DFT results

Crystal & Theory & Sc 3d electron count per atom (filled states) & Sc 3d-band center vs. EF (occupied states) [eV] & Se 4p electron count per atom (filled states) & Se 4p-band center vs. EF (occupied states) [eV] \\
\hline
B1 scandium monoselenide & DFT-r2SCAN & 2.0 & -3.28 & 4.8 & -5.35 \\